At the DFT-PBE level, the (11-20) surface plane of In2CS (No. 156) (5.7 Å thick layer) shows an electron affinity of 4.37 eV.

At the DFT (LDA) level, a (110)-cut slab of SiO2 (thickness of about 11 Å, with substitution of the outermost O by S) shows an electron affinity of 4.38 eV.

At the HSE03 level, a sheet of BiBr3 (P-31m) (2 layers) shows an electron affinity of 4.23 eV.

According to PBE+D3, a sheet of BiSbTe3 (P2/m) (1 layer) has an electron affinity of 4.26 eV.

At the DFT-PBEsol level, a two-dimensional crystal of BiSbSe2Te (No. 160) (layer number N = 1) shows an electron affinity of 4.76 eV.

Experiment gives SnO2 (P42/mnm) an electron affinity of 4.8 eV. According to DFT-PBEsol, the (0001) surface plane of SnO2 (No. 154) (8.3 Å thick layer) has an electron affinity of 5.61 eV.

At the DFT (LDA) level, a sheet of Ge2Bi3SbTe8 (Pm) (2 layers) (remark: doubtful) shows an electron affinity of 4.47 eV.

According to PBE+D3(BJ), a sheet of Hf2ZrS4Te2 (C2/m) (2 layers) has an electron affinity of 5.11 eV.